{"formula": "C6H6N2O2", "sg": "No. 14", "xc": "r²SCAN+rVV10", "distance to the next valence band [eV]": 0.14}
{"formula": "hilgardite-1A (Ca2B5O9Cl·H2O)", "xc": "r²SCAN", "distance to the next valence band [eV]": 0.17}
{"formula": "Tl4PbU3O12", "sg": "Im-3m", "xc": "r²SCAN", "distance to the next valence band [eV]": 0.37}
{"formula": "SiSF2", "sg": "No. 52", "xc": "r²SCAN+rVV10", "distance to the next valence band [eV]": 0.00}
{"formula": "AcTlSe2", "sg": "No. 166", "xc": "r²SCAN+rVV10", "distance to the next valence band [eV]": 0.94}
{"formula": "VO2F", "sg": "No. 9", "xc": "r²SCAN", "distance to the next valence band [eV]": 0.00}
{"formula": "BiCaSbO6", "sg": "No. 163", "xc": "r²SCAN", "distance to the next valence band [eV]": 0.00}
{"formula": "KCeAgSe3", "sg": "P21/m", "xc": "r²SCAN+rVV10", "distance to the next valence band [eV]": 0.38}
{"formula": "InNaRb2Sb2", "sg": "No. 72", "xc": "r²SCAN+rVV10", "distance to the next valence band [eV]": 0.08}
{"formula": "C25H30Cl2FeN6O8", "sg": "No. 1", "xc": "r²SCAN+rVV10", "distance to the next valence band [eV]": 0.02}
{"formula": "Bi2Tl3SbSe6", "sg": "No. 12", "xc": "r²SCAN+rVV10", "distance to the next valence band [eV]": 1.00}
{"formula": "BiCs3", "sg": "No. 225", "xc": "r²SCAN+rVV10", "distance to the next valence band [eV]": 0.00}